amorphous MgAl$_{2}$O$_{4}$ with one added La atom (q = +3, E$_{F}$ = E$_{g}$/2 above the VBM, average of the lowest-energy sites of all cells) was studied in PBEsol on r²SCAN geometries (remark: not checked against measurements; a learned potential made the glass), where its solution energy referenced to bulk La equals -3.36 eV and its E$_{sol}$ vs. isolated La atom equals -8.10 eV.
Within DFT (r2SCAN), amorphous W$_{50}$Si$_{20}$N$_{30}$ with one added Ga atom (seeded in the largest open-volume sites and relaxed, site-averaged) (remark: not checked against measurements; a learned potential made the glass; the glass settled further at some sites) is found to have a solution energy referenced to bulk Ga of 0.74 eV.
Within PBEsol on r²SCAN geometries, interstitial Pt in IrO2 (space group P42/mnm) (remark: not checked against measurements) is found to have a solution energy of Pt relative to bulk Pt of 6.35 eV.
Within RPBE on r²SCAN geometries, an interstitial In atom in TiTaN$_{2}$ (space group I4$_{1}$/amd) (alloy with an ordered atomic arrangement) (remark: not checked against measurements; it pushes an atom of Ti off its site) is found to have a solution energy of In relative to bulk In of 12.20 eV.
Within r²SCAN+rVV10 on rescaled r²SCAN geometries, the bound Cl–vacancy pair, with the vacancy on the C site, in NbC (space group Fm-3m) (Cl with 6 Nb and 12 C neighbors, including C vacancy formation, chemical potentials from gaseous Cl$_{2}$ for Cl and the pure element for C) (remark: not checked against measurements; the defect's cell may have distorted, which slightly raises its energy) is found to have a solution energy E$_{sol}$ excluding zero-point energy of 1.75 eV and a heat of solution with the ZPE correction calculated in r2SCAN of 1.79 eV.
Within PBEsol on r²SCAN geometries, an interstitial Ti atom in NbSi$_{2}$ (space group P6$_{2}$22) (remark: not checked against measurements) is found to have a solution energy of Ti relative to bulk Ti of 3.87 eV.
Within PBEsol on r²SCAN geometries, Mo-site Zr in Mo$_{3}$Al (space group Pm-3n) (remark: not checked against measurements) is found to have a defect formation energy of dissolved Zr, chemical potentials fixed by bulk Zr and bulk Mo of 0.22 eV.
Vanadium-site Ti in V$_{2}$AlC (space group P6$_{3}$/mmc) was studied in DFT (r2SCAN) (remark: not checked against measurements), where its defect formation energy of dissolved Ti, chemical potentials fixed by bulk Ti and bulk V equals -0.40 eV.
Within RPBE on r²SCAN geometries, Ti-site La in Ti$_{2}$AlC (space group P6$_{3}$/mmc) (remark: not checked against measurements) is found to have a defect formation energy of dissolved La, chemical potentials fixed by bulk La and bulk Ti of 2.81 eV.
An interstitial Ga atom in Nb$_{2}$N (space group P-31m) was studied in RPBE on r²SCAN geometries (remark: not checked against measurements; it pushes an atom of N off its site), where its solution energy of Ga relative to bulk Ga equals 4.46 eV.
Within optB86b-vdW on r²SCAN geometries, Bi on Ti's site in TiSi2 (space group Fddd) (remark: not checked against measurements) is found to have a defect formation energy of dissolved Bi, chemical potentials fixed by bulk Bi and bulk Ti of 5.78 eV.
Sc-site Fe in ScAl (space group Pm-3m) was studied in PBEsol on r²SCAN geometries (remark: not checked against measurements; may not be converged with the cell's size), where its defect formation energy of dissolved Fe, chemical potentials fixed by bulk Fe and bulk Sc equals 1.37 eV.
Al-site W in NbAl$_{3}$ (space group I4/mmm) (lowest-energy inequivalent site, rich limits bounded by the elemental phases or spontaneous vacancy formation, competing compounds not considered) was studied in PBEsol on r²SCAN geometries (remark: not checked against measurements), where its W impurity formation energy in the Nb-rich limit, referenced to bulk W equals 1.74 eV and its W impurity formation energy in the Al-rich limit, referenced to bulk W equals 2.31 eV.
Within RPBE on r²SCAN geometries, Si on P's site in MoP (space group P-6m2) (remark: not checked against measurements) is found to have a defect formation energy of dissolved Si, chemical potentials fixed by bulk Si and bulk P of 0.63 eV.
Within DFT (r2SCAN), Fe on Si's site in CoSi2 (space group Fm-3m) (remark: not checked against measurements) is found to have a defect formation energy of dissolved Fe, chemical potentials fixed by bulk Fe and bulk Si of 1.01 eV.
A substitutional Zr impurity in Re (space group P6$_{3}$/mmc) was studied in PBEsol on r²SCAN geometries (remark: not checked against measurements), where its solution energy of Zr relative to bulk Zr equals 1.12 eV.
Within DFT (r2SCAN), Zn on C's site in HfC (space group Fm-3m) (rich limits set by the pure elements or spontaneous vacancies, ignoring other compounds) (remark: not checked against measurements) is found to have a Zn impurity formation energy in the Hf-rich limit, referenced to bulk Zn of 2.54 eV and a Zn impurity formation energy in the C-rich limit, referenced to bulk Zn of 3.99 eV.
Within PBEsol on r²SCAN geometries, C-site In in Mo$_{2}$C (space group Pbcn) (chemical potentials bounded by the elemental phases or spontaneous vacancy formation, competing compounds not considered) (remark: not checked against measurements) is found to have an In impurity formation energy in the Mo-rich limit, referenced to bulk In of 7.25 eV and an In impurity formation energy in the C-rich limit, referenced to bulk In of 7.86 eV.
The bound S–vacancy pair, with the vacancy on the Ir site, in IrSi (space group Pnma) (S with 4 Si and 1 Ir neighbors, including Ir vacancy formation, chemical potentials from gaseous S$_{2}$ for S and the pure element for Ir) was studied in PBEsol on rescaled r²SCAN geometries (remark: not checked against measurements), where its solution energy E$_{sol}$ excluding zero-point energy equals 1.43 eV and its heat of solution with the ZPE correction calculated in r2SCAN equals 1.47 eV.
An interstitial Rh atom in TaB$_{2}$ (space group P6/mmm) was studied in RPBE on r²SCAN geometries (remark: not checked against measurements; it pushes an atom of B off its site), where its solution energy of Rh relative to bulk Rh equals 5.34 eV.
Within optB86b-vdW on r²SCAN geometries, N-site Ni in Ta$_{5}$N$_{6}$ (space group P6$_{3}$/mcm) (remark: not checked against measurements) is found to have a heat of solution of nickel (references: bulk Ni, N$_{2}$) of 3.13 eV.
One H2 molecule in amorphous CaMgSi2O6 (at one cell's lowest site, centred 2.6 Å from the nearest atom of the undisturbed glass, closest contact H to O 2.42 Å) was studied in rev-vdW-DF2 on r²SCAN+rVV10 geometries (remark: not checked against measurements; a learned potential made the glass), where its solution energy E$_{sol}$ (gas-phase reference, negative = bound) equals -0.17 eV.
an extra Ni atom in amorphous ZrO2 (charge 0, mean over cells' lowest sites) was studied in DD-PBE0 on r²SCAN geometries (remark: not checked against measurements; a learned potential made the glass), where its E$_{sol}$ vs. isolated Ni atom equals -2.14 eV.
amorphous Ru$_{37}$Ta$_{37}$N$_{26}$ with one added In atom (seeded in the largest open-volume sites and relaxed, site-averaged) was studied in DFT (r2SCAN) (remark: not checked against measurements; a learned potential made the glass), where its solution energy referenced to bulk In equals 1.84 eV.